Q: What does SCAN+rVV10 give for DyNiSi2 (space group Cmcm) (remark: not the ground state)?
A: The net magnetic moment is 1.2 μB per atom.

Task: estimate the HISS result for Ni5Pd2Pt2 (space group C2/m, #12) (remark: doubtful: the cells may be in different spin or electronic states, so their differences needn't come from the stated change).
Answer: net magnetic moment 0.6 μB per atom

Task: estimate the r2SCAN result for CrCs2I6In (space group Fm-3m, #225) (remark: not the ground state).
Answer: net magnetic moment 0.3 μB per atom

Q: What does r2SCAN give for CoCu2 (space group P2/m, #10)?
A: The net magnetic moment is 0.6 μB per atom.

Task: estimate the HLE16 result for the (110) facet of Al2MnV (space group F-43m, #216) (4.1-Å-thick slab).
Answer: net magnetic moment 2.0 μB per atom

Q: What does PBEsol give for the (110) facet of FeGaV2 (space group Ama2, #40) (5.6-Å-thick slab) (remark: doubtful)?
A: The net magnetic moment is 0.1 μB per atom.

Q: What does HSE06 give for the (110) facet of Fe2Ir3Zn (space group P4/mmm, #123) (7.6-Å-thick slab)?
A: The net magnetic moment is 1.5 μB per atom.

Task: estimate the LDA result for the (010) facet of Fe2MnNi3 (space group Amm2, #38) (6.9-Å-thick slab).
Answer: net magnetic moment 1.7 μB per atom

Q: What does PBEsol give for the (11-20) facet of CoNi3 (space group P-6m2, #187) (6.1-Å-thick slab)?
A: The net magnetic moment is 1.0 μB per atom.

Q: What does r2SCAN+rVV10 give for C2Mn3PtV2 (space group Cm, #8) (remark: doubtful)?
A: The net magnetic moment is 0.7 μB per atom.

Q: What does PBEsol+SOC give for GdOCl (space group P4/nmm)?
A: The net magnetic moment is 2.3 μB per atom.

Q: What does r2SCAN+rVV10 give for the (110) facet of CuNi3 (space group P4/mmm, #123) (8.7-Å-thick slab)?
A: The net magnetic moment is 0.5 μB per atom.

Q: What does HSE06 give for the (100) facet of FMnRaSb (space group P4/nmm, #129) (9.0-Å-thick slab) (remark: not the ground state)?
A: The net magnetic moment is 1.0 μB per atom.

Q: What does PBEsol+SOC give for lukechangite C4Ce2FNa3O12?
A: The net magnetic moment is 0.1 μB per atom.

Task: estimate the r2SCAN result for BiIr4O12Y (space group C2/m, #12).
Answer: net magnetic moment 0.3 μB per atom

Task: estimate the r2SCAN result for the (100) surface of MnFeAl2 (space group I-4m2) (3.6 Å film).
Answer: net magnetic moment 1.2 μB per atom

Q: What does PBEsol give for the (010) facet of Bi2FeHfO6 (space group P21/c, #14) (12.0-Å-thick slab)?
A: The net magnetic moment is 0.4 μB per atom.

Task: estimate the PBEsol result for TaCoNi (space group I4mm).
Answer: net magnetic moment 0.1 μB per atom

Q: What does BEEF-vdW give for Co5Mn6Ni (space group Immm, #71)?
A: The net magnetic moment is 2.1 μB per atom.

Task: estimate the LDA (VWN) result for MnPd3Pt2 (space group C2) (remark: not the ground state).
Answer: net magnetic moment 0.7 μB per atom

Q: What does BEEF-vdW give for the (0001) facet of Fe2Ni7 (space group P-31m, #162) (18.1-Å-thick slab)?
A: The net magnetic moment is 1.1 μB per atom.

Q: What does r2SCAN give for the (001) surface of ScFe4Si2 (space group P42/mnm) (7.4 Å film)?
A: The net magnetic moment is 1.3 μB per atom.

Task: estimate the HSE06 result for AsC2GaMn4 (space group P-6m2, #187).
Answer: net magnetic moment 1.3 μB per atom

Task: estimate the GAM result for BaFeNiO8P2 (space group R3, #146).
Answer: net magnetic moment 0.5 μB per atom